Computed values

Calculations on RbCeGaS4 (space group P21/m, #11) with r2SCAN+rVV10 shifted to the HSE06 gap yield a calculated onset above band gap of 0.01 eV, an onset of direct absorption at 10 per μm of 1.94 eV, a direct absorption at 589 nm of 17 per μm and an efficiency of an ideal solar cell 0.5 μm thick by direct absorption of 33.1 %. Calculations on Na2SrCoV2O8 (space group P21/c) with r2SCAN+U yield a mean electron effective mass of 3.40 electron masses. Calculations on HfNb2Ga (space group Cmcm, #63) with r²SCAN yield an elastic constant (C44) of 66.7 GPa, an elastic constant (C55) of 85.6 GPa and an elastic constant (C66) of 54.8 GPa. With r²SCAN, we obtain for Al11O15N (space group P1) an electrons per atom (filled shells, Al 3p) of 0.7, a band centre from the valence band top (filled shells, Al 3p) of -4.56 eV, an electrons per atom (filled shells, O 2p) of 5.2, a band centre from the valence band top (filled shells, O 2p) of -3.65 eV, an electrons per atom (filled shells, N 2p) of 4.7 and a band centre from the valence band top (filled shells, N 2p) of -1.21 eV. With r²SCAN, we obtain for Dion–Jacobson layered perovskite RbLaNb2O7 (space group P4/mmm, #123) a volume of 15.3 Å³ per atom. Calculations on Ca8Pd2Ga (space group Cm) with r²SCAN yield a states at the Fermi level of 0.58 per eV per atom. With r²SCAN, we obtain for Sb3O4F (space group Cc) a r2SCAN gap without the coupling of 2.87 eV. Calculations on Ag2BeSnSe4 (space group I-42m) with HSE yield a calculated band gap of 0.73 eV.